Calculated properties

[r²SCAN] monoclinic HfO₂, substitutional In impurity at the Hf site adjacent to a substitutional S impurity at the O site, charge -1, on the O site with 3 Hf at 2.04 to 2.14 Å, atom: S with 1 In at 2.32 Å, 4 Hf at 2.41 to 3.10 Å and 6 O at 2.71 to 2.93 Å, part of the defect: net Bader charge on S in the ground state = -1.05 e